1. bare TiN(100), tricarbonyl(cycloheptatriene)molybdenum adsorbed on a full inhibitor layer of 3-hexyne (bound by hexyne → C6H9* + ½ H2; 2.8 per nm²), less one molecule per cell,, 1.78 nm² cell, gas at 10 Pa: transition-state theory on optB88-vdW//r²SCAN+rVV10 (remark: not checked against measurements; its electronic state is in doubt; with estimated vibrations) log10 of the equilibrium fractional coverage by the intact molecule at 250 °C, ignoring reactions -3.4